Calculated properties

## Y2AgCd (P4/mmm)
LDA results
calculated Eg: 0.00 eV